DFT results

Crystal & Case & Theory & Remark & Fermi level position above the CBM [eV] \\
\hline
anatase TiO$_2$ (I41/amd) doped with Ta on 3.12% of the Ti sites (9.1×10²⁰ cm⁻³) & periodically repeated neutral dopants, lattice constants fixed at the undoped r2SCAN values, no SOC & TASK on r2SCAN geometries & not checked against measurements & 0.304 \\